monoclinic TiSi2 (space group C2/c), substitutional indium impurity at the silicon site (12-fold site), on 1 of 20 sublattice sites
functional: MACE-MPA-0 (machine-learned potential)
substitutional energy: 1.57 eV